Computed values

HfZrO4 (P21), Ta_Hf center, an ordered alloy by DD-RSH-CAM => d_NN(Ta–O) at q = +1 1.91 Å, Δr(Ta) from the lattice site, q = +1 0.02 Å, d_NN(Ta–O) at q = 0 2.00 Å, Δr(Ta) from the lattice site, q = 0 0.02 Å, d_NN(Ta–O) at q = -1 2.12 Å, Δr(Ta) from the lattice site, q = -1 0.05 Å